First-principles data

crystal	symmetry	system	method	remark	result
BaMgGa4	P6/mmm	-	HSE12s	-	density of states within about 0.4 eV of the Fermi level 0.401 states/eV per atom
TiNb2Sn	P42/mmc	neutral Sn-on-Nb antisite, 32-atom cell	HSE06 hybrid DFT	doubtful: the average over energy may be far from the value at the Fermi level itself, and can even change the other way	density of states within about 0.4 eV of the Fermi level 0.783 states/eV per atom
Hf5Co2Sb	Fmmm	neutral vacancy on the Sb sublattice, 32-atom supercell	rev-vdW-DF2	-	density of states within about 0.4 eV of the Fermi level 1.099 states/eV per atom
ScMnAsO	P4/nmm	neutral vacancy on the Mn sublattice, 32-atom supercell	r2SCAN meta-GGA	-	density of states within about 0.4 eV of the Fermi level 0.375 states/eV per atom; spin polarisation near the Fermi level 18.39 %; largest spin moment on one atom 3.799 μB
BaCuSn	P63/mmc	neutral Sn vacancy, 24-atom cell	DFT (PBEsol)	-	density of states within about 0.4 eV of the Fermi level 0.675 states/eV per atom
CuCoNiS4	Imma	neutral Ni on the S site (next to 1 Co, 1 Cu and 2 Ni), 28-atom supercell	r2SCAN meta-GGA	-	density of states within about 0.4 eV of the Fermi level 0.319 states/eV per atom
MgY2Sn9	P4/mmm	Lu on the Y site, site fraction 1/4	AM05	-	density of states within about 0.4 eV of the Fermi level 0.481 states/eV per atom
RhPd3Te6	R3	Cl on the Te site (site 2 of 2), site fraction 1/18	HSE06 hybrid DFT	-	density of states within about 0.4 eV of the Fermi level 0.405 states/eV per atom
chromium	Pm-3n	-	HSE06 hybrid DFT	-	density of states within about 0.4 eV of the Fermi level 0.396 states/eV per atom
Pa3P4	I-43d	Se on the P site, site fraction 1/16	HSE06 hybrid DFT	-	density of states within about 0.4 eV of the Fermi level 0.788 states/eV per atom
NbCoAl	Amm2	-	vdW-DF-C09	-	density of states within about 0.4 eV of the Fermi level 0.972 states/eV per atom
NiAgCu2Al6	Cm	neutral Ag on the Al site (site 3 of 6), 30-atom supercell	HSE06 hybrid DFT	-	density of states within about 0.4 eV of the Fermi level 0.185 states/eV per atom
A15 V3Pd	-	-	WC	-	density of states within about 0.4 eV of the Fermi level 1.362 states/eV per atom
La6Sc3PdIr11Sb9	C222	-	r2SCAN meta-GGA	-	density of states within about 0.4 eV of the Fermi level 0.598 states/eV per atom
Ti3In	Cmcm	-	SCAN+rVV10	-	density of states within about 0.4 eV of the Fermi level 1.184 states/eV per atom
ordered Ta0.5Nb0.5PtSi	Pmn2_1	-	M06-SX	-	density of states within about 0.4 eV of the Fermi level 0.341 states/eV per atom
Nb4Al2CN	P-3m1	Ti substituting for Nb (next to 3 C), 1 in 16	r2SCAN meta-GGA	-	density of states within about 0.4 eV of the Fermi level 0.323 states/eV per atom
Hf2ZrIr9	P4/mmm	Pd on the Ir site (site 3 of 4), with 2.78% palladium	r2SCAN meta-GGA	-	density of states within about 0.4 eV of the Fermi level 0.683 states/eV per atom
ordered In0.75Al0.25As	R-3m	-	HISS	-	density of states within about 0.4 eV of the Fermi level 0.370 states/eV per atom
W4C3	I4/mmm	neutral vacancy on the W sublattice (4-fold site), 35-atom supercell	r2SCAN meta-GGA	-	density of states within about 0.4 eV of the Fermi level 0.385 states/eV per atom
Rh2Ga5	P-1	-	r2SCAN meta-GGA	-	density of states within about 0.4 eV of the Fermi level 0.206 states/eV per atom
TiCoSn	P63/mmc	-	r2SCAN meta-GGA	-	density of states within about 0.4 eV of the Fermi level 0.844 states/eV per atom
Nb6Mo5Al	Immm	-	optPBE-vdW	-	density of states within about 0.4 eV of the Fermi level 0.662 states/eV per atom
Ba3CaNi	R-3m	-	HSE03	-	density of states within about 0.4 eV of the Fermi level 0.737 states/eV per atom